DFT results

| formula | space group | case | method | remark | A_iso(¹⁷⁷Hf) [MHz] | axial part (A∥ − A_iso)/2 of the ¹⁷⁷Hf hyperfine tensor [MHz] |
|---|---|---|---|---|---|---|
| monoclinic hafnium dioxide | #14 | N(O)–Sr(Hf) center, charge +2, spin 1/2, on the O site with 3 Hf at a mean 2.08 Å, about C1 symmetry, nucleus: Hf with 7 O at 2.02 to 2.24 Å and 1 N at 2.56 Å, 2.56 Å from the atom with the most spin | DD-PBE0 on HSE06 geometries | the isotropic part lacks core polarization | 14.2 | 0.93 |